DFT results

When the (100) facet of Hg4CdS2Se3 (Imm2) (8.5 Å thin film) is calculated with PET-OMAD-S+D3(BJ) (machine-learned potential), the surface energy γ is 0.44 J/m².
When the (11-20) facet of TiZr2HfN4 (P-6m2) (6.2 Å thin film) is calculated with optB88-vdW (remark: doubtful: it includes the strain energy of another functional's geometry), the surface energy γ is 2.67 J/m².
When the (10-10) facet of SrSiV2O8 (P-3) (4.6 Å thin film) is calculated with DFT-HSE06, the surface energy γ is 0.81 J/m².
When the (100) facet of Hg2CdSeTe2 (Cmc2_1) (20.2 Å thin film) is calculated with HISS+SOC (remark: doubtful: it includes the strain energy of another functional's geometry), the surface energy γ is 0.14 J/m².
When the (110) surface of La5Cu4Zn (P4/mmm) (5.1 Å film) is calculated with DFT-HSE06 (remark: doubtful: it includes the strain energy of another functional's geometry), the surface energy γ is 0.80 J/m².
We ran PET-MAD-S 1.6 (machine-learned potential) on the (11-20) facet of NaBC (P6_3/mmc) (5.6 Å thin film) and found that its surface energy γ is 1.58 J/m².
We ran HSEsol on the (100) surface of Ca3HfZr2N6 (C2/m) (7.0 Å film) (remark: doubtful: it includes the strain energy of another functional's geometry) and found that its surface energy γ is 1.15 J/m².
We ran DFT-HSE06 on the (010) surface of Ag5F6 (C2/m) (14.6 Å film) (remark: doubtful: it includes the strain energy of another functional's geometry) and found that its surface energy γ is 0.50 J/m².